Q: What does hybrid DFT (HSE06) give for orthorhombic Ba₂CaSnTe₄ (#40)?
A: The total magnetic moment per atom is 0.00 μB per atom.

Q: What does r2SCAN+rVV10 give for trigonal zinc(II) chloride (ZnCl₂) (#164)?
A: The total magnetic moment per atom is 0.00 μB per atom.

Q: What does r2SCAN+rVV10 give for rhombohedral Ga₂Se₂S (#160)?
A: The total magnetic moment per atom is 0.00 μB per atom.

Q: What does r2SCAN+rVV10 give for MgZn2Te2Se (P3m1)?
A: The total magnetic moment per atom is 0.00 μB per atom.

Q: What does DFT (r2SCAN) give for monoclinic NbSe₂S₂ (#12)?
A: The total magnetic moment per atom is 0.00 μB per atom.

Task: estimate the DFT (r2SCAN) result for tetragonal CsNbN₂ (#122).
Answer: total magnetic moment per atom 0.00 μB per atom

Q: What does DFT (r2SCAN) give for monoclinic WMo₂Al₈ (#12)?
A: The total magnetic moment per atom is 0.00 μB per atom.

Task: estimate the DFT (r2SCAN) result for rhombohedral CaZr₂₀Nb₆N₂₇ (#166).
Answer: total magnetic moment per atom 0.00 μB per atom

Q: What does DFT (r2SCAN) give for Rb2Sc9Te12 (P-31m)?
A: The total magnetic moment per atom is 0.00 μB per atom.

Q: What does r2SCAN+rVV10 give for orthorhombic ordered Hg₀.₂₅Zn₀.₇₅S (#31)?
A: The total magnetic moment per atom is 0.00 μB per atom.

Q: What does DFT (r2SCAN) give for monoclinic Ag₄GaTa₃O₁₂ (#11)?
A: The total magnetic moment per atom is 0.10 μB per atom.

Task: estimate the DFT (r2SCAN) result for tetragonal HfZrSiS₂ (#129).
Answer: total magnetic moment per atom 0.00 μB per atom

Task: estimate the DFT (r2SCAN) result for orthorhombic Al₂HfO₅ (#55).
Answer: total magnetic moment per atom 0.00 μB per atom

Q: What does r2SCAN+rVV10 give for monoclinic LiCaPrBONTe₂ (#5) (remark: 4f moments left out)?
A: The total magnetic moment per atom is 0.00 μB per atom.

Q: What does r2SCAN+rVV10 give for orthorhombic ordered CoTeBr₀.₅Cl₀.₅ (#25)?
A: The total magnetic moment per atom is 0.00 μB per atom.

Task: estimate the DFT (r2SCAN) result for CoIn2 (Fddd) (remark: the magnetic order is undecided).
Answer: total magnetic moment per atom 0.00 μB per atom